When one impact of a neutral 25 eV He atom on pristine (-111) facet of m-HfO2 (incident along the normal, on a line that passes 0.80 Å from O 1.2 Å below the top and 1.59 Å from Hf 1.2 Å below the top, slab at 0 K, at the moment of the greatest force on the projectile) is calculated with r2SCAN molecular dynamics (remark: the total energy wasn't well conserved; one trajectory, not a mean), the projectile kinetic energy Ek is 4.94 eV.